Calculations on tetragonal NbRu2Mo5 [I4/mmm, tetragonal] with HISS yield a computed bandgap of 0.00 eV.
With AM05, we obtain for trigonal Ba3Zn2 [P-3m1, trigonal] a computed bandgap of 0.00 eV.
With DFT-r2SCAN, we obtain for yavapaiite-type BaGeP2O8 a computed bandgap of 5.34 eV.
With BLYP, we obtain for tetragonal Mo2IrNiCu2Al2 [P-4m2, tetragonal] a computed bandgap of 0.00 eV.
Calculations on monoclinic SrCuBiTe3 [P2_1/m, monoclinic] with AK13 yield a computed bandgap of 1.00 eV.
Calculations on monoclinic Ca2PbCl6 [C2/m, monoclinic] with DFT-HSE06 yield a computed bandgap of 4.80 eV.
With HSE03, we obtain for cubic HfRuIrIn [F-43m, cubic] a computed bandgap of 0.00 eV.
Calculations on cubic Sr2ScNbO6 [Fm-3m, cubic] with DFT-HSE06 yield a computed bandgap of 4.28 eV.
With DFT-HSE06, we obtain for alpha-Ga2O3 [R-3c, rhombohedral] ((10-10) biaxial strain, ε = +3%) a computed bandgap of 4.02 eV. Measurements on unstrained Ga2O3 (α, corundum, R-3c) find a band gap of 5.1 eV.
With DD-RSH-CAM, we obtain for trigonal TiP2O6F2 [P-3m1, trigonal] ((0001) biaxial strain, ε = -1.5%) a computed bandgap of 6.89 eV.
With DFT-HSE06, we obtain for Ga2AlBSb4 [P3m1] (-1% biaxial strain in the (0001) plane) a computed bandgap of 0.00 eV.
Calculations on cubic Rb2TiF6 [Fm-3m, cubic] with DFT-HSE06 yield a computed bandgap of 7.34 eV.
With optB88-vdW, we obtain for LaRh2PtB [P4/mmm] a computed bandgap of 0.00 eV.
Calculations on RbFeSe2 [C2/c] (+1.6% biaxial strain in the (010) plane, other dimensions held) with DFT-HSE06 yield a computed bandgap of 2.17 eV.
With vdW-DF-cx, we obtain for arsenopyrite-type FeSbS a computed bandgap of 0.58 eV.
Calculations on YAg2In4 [P4/mmm] with DFT-HSE06 yield a computed bandgap of 0.00 eV.